Calculated properties

Sr4Bi3 [I-43d] was studied in GGA-PBEsol (remark: doubtful: it includes the strain energy of another functional's geometry), where its formation enthalpy equals -0.91 eV atom⁻¹. WMoSe2Te2 [P3m1] was studied in LDA (remark: doubtful: it includes the strain energy of another functional's geometry), where its formation enthalpy equals -0.40 eV atom⁻¹. Ta3NbCN3 [Cm] was studied in PET-OMAD-S (machine-learned potential), where its formation enthalpy equals -0.67 eV atom⁻¹. Within LDA, GeGa3SbS7 [P3m1] is found to have a formation enthalpy of -0.54 eV atom⁻¹. LiFeF4 [Cmmm] was studied in LAK (remark: not the ground state; doubtful: it includes the strain energy of another functional's geometry), where its formation enthalpy equals -2.95 eV atom⁻¹. rock-salt tin monophosphide was studied in GGA-PBE, where its formation enthalpy equals -0.03 eV atom⁻¹. Within MACE-MPA-0 (machine-learned potential), Mg2GeSiO6 [R3] is found to have a formation enthalpy of -2.57 eV atom⁻¹. Ga5AlN6 [R3] was studied in WC (remark: doubtful: it includes the strain energy of another functional's geometry), where its formation enthalpy equals -0.66 eV atom⁻¹. NiP2S4 [C2/m] was studied in GGA-PBE, where its formation enthalpy equals -0.01 eV atom⁻¹. Ti4Cr2CN [P-3m1] was studied in GGA-PBEsol, where its formation enthalpy equals -0.54 eV atom⁻¹. Within revTPSS, Al5SbAs4 [R3m] (remark: doubtful: it includes the strain energy of another functional's geometry) is found to have a formation enthalpy of -0.35 eV atom⁻¹. C40 niobium disilicide was studied in PBE+rVV10L, where its formation enthalpy equals -0.59 eV atom⁻¹. Experimentally, NbSi2 (P6422) has a formation enthalpy of -32.1 kcal/mol (298 K). Pt2Ni2SiGe3 [Pm] was studied in GGA-PBEsol, where its formation enthalpy equals -0.50 eV atom⁻¹. Within SCAN, LiNb2AgO6 [R32] (remark: doubtful: it includes the strain energy of another functional's geometry) is found to have a formation enthalpy of -2.33 eV atom⁻¹. Pt2Ni2GeSi3 [Pm] was studied in GGA-PBE, where its formation enthalpy equals -0.52 eV atom⁻¹. CrFe2Co [I4/mmm] was studied in GGA-PBEsol (remark: doubtful), where its formation enthalpy equals 0.03 eV atom⁻¹. Within PET-OMat-S (machine-learned potential), InGaNAs [R3m] is found to have a formation enthalpy of 0.26 eV atom⁻¹. LuTmIn2 [Fm-3m] was studied in MACE-MPA-0 (machine-learned potential), where its formation enthalpy equals -0.42 eV atom⁻¹. Within LDA, Si4C3Ge [P3m1] (remark: doubtful: it includes the strain energy of another functional's geometry) is found to have a formation enthalpy of 0.05 eV atom⁻¹. WTi4C5 [R-3m] was studied in GGA-PBE, where its formation enthalpy equals -0.73 eV atom⁻¹. BaTiO2S [Pm] was studied in revPBE (remark: doubtful: it includes the strain energy of another functional's geometry), where its formation enthalpy equals -2.56 eV atom⁻¹. Within MACE-MPA-0 (machine-learned potential), Ag2CuAl [I-4m2] is found to have a formation enthalpy of -0.04 eV atom⁻¹. AuSbTe2 [R3m] was studied in PET-OMat-S (machine-learned potential), where its formation enthalpy equals 0.06 eV atom⁻¹. MoReSe4 [P-6m2] was studied in LDA (remark: doubtful: it includes the strain energy of another functional's geometry), where its formation enthalpy equals -0.40 eV atom⁻¹. Within SevenNet-0+D3(BJ) (machine-learned potential), BaAl2ZrO6 [R32] is found to have a formation enthalpy of -2.99 eV atom⁻¹. Within PET-OMat-S (machine-learned potential), Ge5SiN8 [I-4] is found to have a formation enthalpy of -0.21 eV atom⁻¹. Within GGA-PBE, CoNiCuAl3 [P3m1] (remark: doubtful: it includes the strain energy of another functional's geometry) is found to have a formation enthalpy of -0.45 eV atom⁻¹. LiBiHf2O6 [Fm-3m] was studied in LDA, where its formation enthalpy equals -2.83 eV atom⁻¹. Within PET-MAD-S 1.6+D3(BJ) (machine-learned potential), BiAlSe2Te [R3m] is found to have a formation enthalpy of -0.51 eV atom⁻¹. HAsTe3 [R-3] was studied in PBE+D3, where its formation enthalpy equals 0.23 eV atom⁻¹. Cs2Ca2Cl5Br [Cmmm] was studied in GGA-PBEsol, where its formation enthalpy equals -2.32 eV atom⁻¹. Within r2SCAN+rVV10, MnCrGa2 [Fm-3m] (remark: doubtful: it includes the strain energy of another functional's geometry) is found to have a formation enthalpy of -0.03 eV atom⁻¹.